{"formula": "diffusion of the interstitial H along the Σ9 (221)[1-10] symmetric tilt grain boundary in CsCl-type RuAl", "xc": "DFT (PBEsol)", "remark": "not checked against measurements", "defect formation energy at the boundary minus that of the same defect in bulk RuAl [eV]": -0.44}
{"formula": "diffusion of the interstitial F along the coincidence interface of RuAl(110) with Ti-terminated TiN(111)", "case": "13:21 coincidence cell, rotation angle 11.3°, TiN strained by 1.7% and -1.2%", "xc": "DFT (r2SCAN)", "remark": "this method missed its lab check; an idealized interface", "defect formation energy at the boundary minus that of the same defect in bulk RuAl [eV]": -3.17}